Computed values

SiH3Cl* → SiH2Cl* + H* on Si-terminated tetragonal MoSi2(112) with 16.9 preadsorbed Si atoms/nm², in-plane cell area 1.24 nm² by rev-vdW-DF2 (remark: the layer has a lower arrangement that the search missed; the surface itself rearranges; counts from the reactant's rearranged layer) -> TS Si···H distance (bond cleavage) 1.60 Å, imaginary frequency of the transition state (magnitude, rigid slab) 267 cm^-1, transition-state net Bader charge of the adsorbate -0.15 e, ΔZPE‡ (forward) -0.07 eV